SnMgSb₂ (space group I-42d, #122) by r2SCAN (remark: signs depend on the cell's orientation) → second-harmonic coefficient (d14) 256 pm/V
BiAl2S4 (space group P4/nnc), at 600 K by r2SCAN → median free path (heat carriers) 28 nm, median speed (heat carriers) 2.1 km/s, median lifetime (heat carriers) 17 ps
ZnTaO3F (space group P-1) by r2SCAN → mean phonon frequency (Zn) 176 cm-1, mean phonon frequency (Ta) 190 cm-1, mean phonon frequency (O) 469 cm-1, mean phonon frequency (F) 288 cm-1
TlCs₂As (space group Amm2, #38) by r²SCAN+rVV10 (remark: has imaginary modes) → most imaginary phonon frequency -9 cm-1, highest phonon frequency 163 cm-1, highest longitudinal phonon frequency at gamma 163 cm-1